Simulation summary

With CCSD(T)//PBE0-D3(BJ), we obtain for the gas-phase reaction Cu(OAc) → Cu + OAc (remark: not checked against measurements; the program warned about an electronic state) a reaction enthalpy for bond cleavage at 298 K of 358.5 kJ mol⁻¹.
Calculations on the gas-phase reaction IrI3 → IrI2 + I with CCSD(T)//PBE0-D3(BJ) (remark: not checked against measurements; a ground state's spin is unsure; spin-orbit coupling is treated only roughly; the program warned about an electronic state) yield a reaction enthalpy for bond cleavage at 298 K of 164.7 kJ mol⁻¹.
Calculations on the gas-phase reaction InCl2(OAc) → InCl2 + OAc with CCSD(T)//PBE0-D3(BJ) (remark: not checked against measurements; the program warned about an electronic state) yield a reaction enthalpy for bond cleavage at 298 K of 401.7 kJ mol⁻¹.